1. Ni2TbB2 [C2/c]: r²SCAN unscreened plasma frequency 3.46 eV, √⟨v_F²⟩ 3.53 ×10⁵ m/s, resistivity–mean free path product (ρλ) 15.7 ×10⁻¹⁶ Ω m², minimum plasma frequency 2.68 eV, maximum plasma energy ħω_p 3.96 eV, ρλ product along the best axis 12.5 ×10⁻¹⁶ Ω m²
2. Ga12Pt7La2 [P-6]: r²SCAN unscreened plasma frequency 3.50 eV, √⟨v_F²⟩ 5.94 ×10⁵ m/s, resistivity–mean free path product (ρλ) 25.5 ×10⁻¹⁶ Ω m², minimum plasma frequency 2.02 eV, maximum plasma energy ħω_p 5.35 eV, ρλ product along the best axis 11.8 ×10⁻¹⁶ Ω m²